Calculated properties

Crystal & Space group & Case & Method & avg. Fermi velocity v$_{F}$ [10⁵ m/s] & Total energy per atom referenced to zero strain [meV per atom] & ⟨σ$_{∥}$⟩ (tension positive) [GPa] \\
\hline
NbVP$_{2}$ & Imm2, orthorhombic & -1.5% biaxial strain in the (001) plane & DFT (PBE) & 2.585 & 7.492 & -5.392 \\